- α-quartz GeO2, H-Y pair (H_i–Y_Ge), charge 0, C1 symmetry, local vibrational mode: the 2nd highest of 4, a bend or wag of H across its bond to O: r2SCAN KE(defect H)/KE(mode) 0.91, fractional contribution to the kinetic energy of the mode from one oxygen atom located 0.98 Å from the defect hydrogen 0.07, vibration angle of the defect's H atom with respect to the c-axis 71 °
- zincblende CdTe (F-43m), vacancy-P pair (V_Cd–P_Te), charge -2, C3v symmetry, local vibrational mode: the 2nd highest of 2: r2SCAN (remark: may lie within the host's longitudinal optical band) KE(defect P)/KE(mode) 0.31, largest single-atom fractional contribution to the mode kinetic energy among the 3 Cd neighbors 2.52 Å away from the P of the defect 0.15, fraction of the mode's kinetic energy on a Cd atom 2.52 Å from the defect's P atom (2nd largest fraction among 3 such atoms) 0.15, fraction of the mode's kinetic energy on a Cd atom 2.52 Å from the defect's P atom (3rd largest fraction among 3 such atoms) 0.15, angle between ⟨111⟩ and the displacement of the defect P atom 0 °
- zincblende GaP, S-N pair (S_P–N_P), charge +1, Cs symmetry, local vibrational mode: the highest of 3: r2SCAN KE(defect N)/KE(mode) 0.92, kinetic energy distribution (KED) fraction for one gallium atom 2.02 Å from the defect's nitrogen 0.04, angle between ⟨111⟩ and the displacement of the defect N atom 16 °
- cuprite (Cu2O), vacancy-N pair (V_O–N_O), charge 0, Cs but nearly C2v symmetry, local vibrational mode: the highest of 3: r2SCAN KE(defect N)/KE(mode) 0.79, greater of the fractional contributions to the mode kinetic energy from the 2 Cu neighbours 1.80 Å away from the N of the defect 0.09, mode KE fraction on one Cu at 1.80 Å from defect N (lower of 2 values) 0.07, angle between ⟨110⟩ and the displacement of the defect N atom 6 °
- 4H-SiC, vanadium atom occupying a Si lattice site adjacent to a C antisite on the Si site, 4H polytype, charge +1, Cs symmetry, local vibrational mode: the 2nd highest of 6 found about its light atoms, mostly of atoms other than the defect's C, in a phonon gap: r2SCAN (remark: the defect has a further local mode, which wasn't calculated) fractional contribution to the mode kinetic energy from one C neighbor 1.66 Å from the defect's C 0.32, fraction of the mode's kinetic energy on one C atom 1.67 Å from the defect C (larger fraction of 2 such atoms) 0.21, KE(defect C)/KE(mode) 0.10, kinetic energy fraction of the mode localized on a C atom near the defect 0.03, E_kin(atom)/E_kin(mode) for C at 1.67 Å from the defect C (smaller ratio of 2 such atoms) 0.02
- α-GaN, F-F pair (F_i–F_i), charge -1, Cs symmetry, local vibrational mode: the 2nd highest of 4 found about its light atoms, shared by the defect's F and F, in a phonon gap: r2SCAN E_kin(atom)/E_kin(mode) for the defect F closer to its nearest Ga 0.37, mode kinetic energy fraction on the defect F with the longer nearest-neighbor F–Ga distance 0.31, kinetic energy distribution (KED) fraction for one gallium atom 1.92 Å from the defect's fluorine 0.08, kinetic energy fraction of the mode localized on a N atom near the defect 0.07, fractional contribution to the kinetic energy of the mode from one nitrogen atom located 2.29 Å from the defect fluorine 0.02, angle between the c axis and the displacement of the defect F atom with the shorter nearest-Ga distance 58 °
- polar orthorhombic HfO2 (Pca21), H-Ta pair (H_i–Ta_Hf), charge -3, C1 symmetry, local vibrational mode: the 2nd highest of 3: r2SCAN KE(defect H)/KE(mode) 0.97
- zincblende AlAs, H-Te pair (H_i–Te_As), charge 0, C3v symmetry, local vibrational mode: the highest of 2, mainly a stretch of Al-H: r2SCAN KE(defect H)/KE(mode) 0.98, fractional contribution to the kinetic energy of the mode from one aluminum atom located 1.67 Å from the defect hydrogen 0.02, angle between ⟨111⟩ and the displacement of the defect H atom 0 °
- zincblende Si0.5Ge0.5 (F-43m), F-Sn pair (F_i–Sn_Ge), an ordered alloy, charge +1, C1 but nearly Cs symmetry, local vibrational mode: the 5th highest of 5 found about its light atoms, in a phonon gap: r2SCAN (remark: the defect has a further local mode, which wasn't calculated) kinetic energy distribution (KED) fraction for one silicon atom 1.68 Å from the defect's fluorine 0.21, fraction of the mode's kinetic energy on a nearby Si atom (larger contribution of 2 such atoms) 0.19, KE(defect F)/KE(mode) 0.16, mode kinetic energy fraction on the smaller contributor of 2 nearby Si atoms 0.14, kinetic energy distribution (KED) fraction for one tin atom 2.14 Å from the defect's fluorine 0.06
- wurtzite ZnO (P63mc), Li atom occupying a Zn lattice site (Li_Zn), charge -1, C3v symmetry, local vibrational mode: the 2nd highest of 2, in a phonon gap: r2SCAN fractional contribution to the kinetic energy of the mode from one oxygen atom located 1.98 Å from the defect lithium 0.34, KE(defect Li)/KE(mode) 0.12, fraction of the mode's kinetic energy on a nearby Zn atom (larger contribution of 2 such atoms) 0.08, mode kinetic energy fraction on the smaller contributor of 2 nearby Zn atoms 0.08, kinetic energy distribution (KED) fraction for the most strongly contributing of 3 O atoms located 1.97 Å from the defect Li 0.04, fractional contribution to the mode's kinetic energy from the 2nd largest contributor of 3 oxygen atoms 1.97 Å from the defect's lithium 0.04
- zincblende InP, P antisite on the In site (P_In), charge +1, Td symmetry, local vibrational mode: the highest of 4, mostly of atoms other than the defect's P, 2-fold degenerate, in a phonon gap: r2SCAN (remark: the structure changed as it relaxed; the cell may be too small) maximum single-atom fractional contribution to the kinetic energy of the mode among the 3 phosphorus atoms 2.35 Å from the defect's phosphorus atom 0.18, proportion of the mode's vibrational kinetic energy localised on one P neighbour 2.35 Å from the P of the defect (2nd highest of 3 such neighbours) 0.17, fractional contribution to the mode kinetic energy from one P neighbor 2.36 Å from the defect's P 0.14, weight in the mode's kinetic energy distribution (KED) of a single P at 2.35 Å from the defect P, 3rd highest of 3 such atoms 0.12
- rocksalt MgO, C atom occupying an O lattice site (C_O), charge +4, C3v symmetry, local vibrational mode: the 2nd highest of 2, 2-fold degenerate: r2SCAN fraction of the mode's kinetic energy on a Mg atom 2.14 Å from the defect's C atom (3rd largest fraction among 3 such atoms) 0.03